DFT-r2SCAN gives Ag2CuSbTe4 in I-42m a length of lattice vector a of 6.230 angstrom, a lattice constant c of 12.91 angstrom, a density of 6.041 g/cm^3, a ⟨dNN⟩ of 2.656 angstrom, a shortest Cu–neighbor distance in the first coordination shell of 2.577 angstrom and a distance from copper to the furthest atom in its first coordination sphere of 2.577 angstrom.